{"formula": "Mg₅O₆Zn", "sg": "C2/m", "case": "biaxially strained by -0.75% in the (010) plane", "xc": "rigid-ion Morse (force field)", "energy difference ΔE with respect to the unstrained lattice [meV per atom]": 1.146, "mean in-plane stress σ∥ (positive = tensile) [GPa]": -2.644}
{"formula": "cuprite (Cu₂O)", "case": "uniaxial strain ε = -1.5% along [001]", "xc": "LDA+U", "energy difference ΔE with respect to the unstrained lattice [meV per atom]": 0.101, "uniaxial tensile stress (negative in compression) [GPa]": -0.162}
{"formula": "CdMg₂O₆Zn₃", "sg": "Cm", "case": "uniaxial strain ∥ [001]: -2.25%, transverse dimensions constant", "xc": "DFT-r2SCAN", "energy difference ΔE with respect to the unstrained lattice [meV per atom]": 3.640, "uniaxial tensile stress (negative in compression) [GPa]": -4.173}
{"formula": "Pb4SnS2Te3", "sg": "C2/m", "case": "+0.5% biaxial strain in the (001) plane", "xc": "DFT (LDA)", "energy difference ΔE with respect to the unstrained lattice [meV per atom]": 0.536, "mean in-plane stress σ∥ (positive = tensile) [GPa]": 0.557}